First-principles data

crystal	symmetry	system	functional	density of states within about 0.2 eV of the Fermi energy [states/eV per atom]
Mo$_{5}$Sc	C2/m, #12	at 3 GPa	AM05	0.684